Simulation summary

PBE0-D3(BJ)//ωB97X-D3(BJ) run on gas-phase dissociative ionization e⁻ + RuCp(CO) → RuCp⁺ + CO + 2 e⁻ (remark: not checked against measurements) finished: thermochemical onset at 0 K = 8.24 eV